We ran hybrid DFT (HSE06) on NaBeAs (P6<sub>3</sub>/mmc, #194) and found that its ε<sub>∞</sub> is 7.04, its lowest optical phonon frequency ω<sub>opt</sub>(Γ) is 66 1/cm and its highest phonon frequency at Γ with the non-analytical term correction is 630 1/cm.
We ran DFT (PBE) on LiVO3 (R3c) and found that its magnetization M is 0.00 Bohr magnetons per atom.